formula & space group & system & theory & calculated bandgap [eV] \\
\hline
ZrSe$_{2}$ (zirconium(IV) selenide) & - & ultrathin sheet & HSEsol & 1.2 \\
ZnCdMg$_{2}$O$_{4}$ & No. 6 & +0.8% (001) biaxial strain & HSE06@PBE & 2.7 \\